Calculated properties

1. melt-quenched amorphous InGaZnO4 (quench rate 270 K/ps), O atom (bonded to 1 In, 1 Ga and 1 Zn; 3.41 Å from the defect) at interstitial H (charge -1; as a hydroxyl; nearest metals Ga at 2.4 Å, In at 2.5 Å, Zn at 2.6 Å, In at 2.7 Å and Zn at 2.7 Å): DFT (r2SCAN) (remark: such values missed their lab check; a learned potential made the glass; it may ionize in a larger cell; metals trap two of the electrons, and in HSE06 such forms are almost never as stable as charge +1; includes a lasting rearrangement of the glass; the sign means little, as η is near 1) quadrupole coupling C_Q of ¹⁷O -3.30 MHz, field-gradient asymmetry η 0.98